First-principles data

## CaCd2As2 in P-3m1, neutral Cd interstitial, 30-atom cell, from the pure elements
PBE results
remark: doubtful
formation energy: 2.27 eV

## trigonal In4TeSe2S in No. 156, neutral selenium antisite on the tellurium site (site 2 of 2), 48-site supercell, all Δμ = 0 relative to the elemental phases
r2SCAN+D4 results
formation energy: -0.62 eV

## trigonal WNbS2Se2 in No. 156, neutral selenium antisite on the sulfur site (next to 3 Nb), 24-site supercell, all Δμ = 0 relative to the elemental phases
optB86b-vdW results
remark: doubtful: it includes the strain energy of another functional's geometry
formation energy: 0.64 eV

## monoclinic SnSi4Ge5 in No. 8, neutral germanium-site vacancy (site 3 of 5), 30-site supercell, all Δμ = 0 relative to the elemental phases
rev-vdW-DF2 results
remark: doubtful: it includes the strain energy of another functional's geometry
formation energy: 0.71 eV

## Hf3TaSe7Te in P3m1, neutral Se vacancy (site 1 of 7), 36-atom cell, from the pure elements
r2SCAN results
remark: doubtful: it includes the strain energy of another functional's geometry
formation energy: 3.89 eV

## trigonal CaZn2AsSb in No. 156, neutral zinc-site vacancy (4-fold site), 30-site supercell, all Δμ = 0 relative to the elemental phases
r2SCAN results
remark: doubtful: it includes the strain energy of another functional's geometry
formation energy: 1.10 eV

## PtPdGeSi in Pm, neutral Ge vacancy (next to 4 Pd, 2 Pt and 2 Si), 32-atom cell, from the pure elements
PET-OMAD-S (machine-learned potential) results
formation energy: 1.18 eV

## CuAu-I ordered InGaAs2 in P-4m2, neutral Ga vacancy, 32-atom cell, from the pure elements
revPBE results
remark: doubtful: it includes the strain energy of another functional's geometry
formation energy: 2.56 eV

## monoclinic MgZn5S3Te3 in No. 6, neutral tellurium-site vacancy (site 2 of 3), 24-site supercell, all Δμ = 0 relative to the elemental phases
PBEsol results
formation energy: 2.82 eV

## rhombohedral AuInO2 in No. 166, neutral oxygen-site vacancy, 28-site supercell, all Δμ = 0 relative to the elemental phases
r2SCAN+rVV10 results
remark: doubtful: it includes the strain energy of another functional's geometry
formation energy: 2.90 eV

## InScO3 in R32, neutral In vacancy, 40-atom cell, from the pure elements
PET-OMat-S (machine-learned potential) results
formation energy: 7.74 eV

## orthorhombic TiHfO4 in No. 51, neutral hafnium-site vacancy, 24-site supercell, all Δμ = 0 relative to the elemental phases
PBE results
remark: doubtful
formation energy: 15.92 eV

## rhombohedral GaAlO3 in No. 148, neutral aluminum-site vacancy, 40-site supercell, all Δμ = 0 relative to the elemental phases
MACE-MPA-0 (machine-learned potential) results
formation energy: 12.04 eV

## α-Ga2O3 in R-3c, neutral Ga vacancy, 40-atom cell, Ga-rich
LDA results
formation energy: 9.88 eV

## trigonal In2GaP3 in No. 156, neutral gallium-site vacancy, 24-site supercell, all Δμ = 0 relative to the elemental phases
r2SCAN results
remark: doubtful
formation energy: 4.52 eV

## rhombohedral MgZnGe2O6 in No. 146, neutral zinc-site vacancy, 40-site supercell, all Δμ = 0 relative to the elemental phases
MACE-MPA-0 (machine-learned potential) results
formation energy: 4.51 eV

## Ta2NbRu3 in P4/mmm, neutral Ta vacancy, 24-atom cell, from the pure elements
PET-OMat-S (machine-learned potential) results
formation energy: 1.71 eV

## WCr2Si6 in C222, neutral Cr-on-W antisite, 36-atom cell, from the pure elements
PBEsol results
formation energy: -0.29 eV

## orthorhombic WMo2ReS8 in No. 25, neutral sulfur-site vacancy (next to 1 Mo and 2 Re), 24-site supercell, all Δμ = 0 relative to the elemental phases
PET-MAD-S 1.6 (machine-learned potential) results
remark: doubtful: it includes the strain energy of another functional's geometry
formation energy: 1.85 eV

## orthorhombic CdHgBe3Se5 in No. 44, neutral selenium antisite on the mercury site, 50-site supercell, all Δμ = 0 relative to the elemental phases
MACE-MPA-0 (machine-learned potential) results
formation energy: 1.27 eV

## trigonal Sn2GeSi in No. 156, neutral tin-site vacancy (next to 4 Sn), 32-site supercell, all Δμ = 0 relative to the elemental phases
r2SCAN results
formation energy: 1.15 eV

## In2Al2P3As in R3m, neutral In vacancy (next to 4 P), 32-atom cell, from the pure elements
SevenNet-l3i5 (machine-learned potential) results
formation energy: 3.07 eV

## Mo4SSeTe6 in Pm, neutral Te vacancy (site 3 of 6), 24-atom cell, from the pure elements
PET-OMAD-S (machine-learned potential) results
remark: doubtful: it includes the strain energy of another functional's geometry
formation energy: 2.51 eV

## trigonal TaSi2 in No. 153, neutral silicon-site vacancy, Ta-rich environment, 27 atoms per supercell
PBEsol results
formation energy: 1.65 eV